First-principles data

Task: estimate the EAM (force field) result for Co2Pd2Pt3 (No. 44) (remark: without LO-TO splitting).
Answer: highest phonon wavenumber at q = 0 (without LO–TO splitting) 233 cm-1

Task: estimate the MACE-MPA-0 (machine-learned potential) result for Al8P4As3Sb (No. 156).
Answer: min. optical phonon freq. at Γ (imag. as negative) 36.09 cm-1

Task: estimate the PBEsol+D3 result for Mg2CdSn3O6 (Cm) (remark: doubtful: it includes the strain energy of another functional's geometry).
Answer: formation enthalpy -1.66 eV atom⁻¹

Q: What does PET-OMat-S (machine-learned potential) give for Ni2InSn2 (No. 156)?
A: The bulk modulus is 89 GPa.

Task: estimate the PBEsol result for PbMg2Se2Te (No. 156).
Answer: bulk modulus 56 GPa

Q: What does PBEsol give for Hf6CrSn2 (No. 189) (under biaxial strain of +2.4% in the (10-10) plane)?
A: The electronic DOS in a window of about ±0.2 eV centered on the Fermi energy is 0.815 states/eV per atom, the strain energy is 8.156 meV atom⁻¹ and the mean in-plane stress σ_∥ (positive = tensile) is 3.187 GPa.

Task: estimate the PET-OMat-S (machine-learned potential) result for NbAlMo6 (P4/mmm).
Answer: bulk modulus 210 GPa

Q: What does r2SCAN give for LiYTi2O6 (No. 146) (uniaxially strained by +0.5% along [11-20]) (remark: doubtful)?
A: The average electron effective mass is 2.38 m_e.

Q: What does LDA give for inverse Heusler Fe2CoSi (No. 216)?
A: The electronic DOS in a window of about ±0.2 eV centered on the Fermi energy is 0.477 states/eV per atom, the ⟨v_F⟩ is 3.573 10⁵ m/s, the DOS spin polarization near E_F is 31.51 % and the highest spin magnetic moment among all atomic sites is 2.585 μB.

Task: estimate the r2SCAN+D3(BJ) result for Hf2Sn3Se10 (No. 12) (under biaxial strain of -0.75% in the (001) plane).
Answer: volume per atom 25.8 Å^3/atom

Q: What does HLE16 give for CsSrBi (No. 129) (pressurized to 1 GPa) (remark: doubtful)?
A: The hole effective mass m_h* harmonically averaged over directions is 1.516 m_e.

Q: What does LAK give for Ga4BPAs4 (Imm2) (+2% biaxial strain in the (100) plane)?
A: The volume per atom is 21.9 Å^3/atom.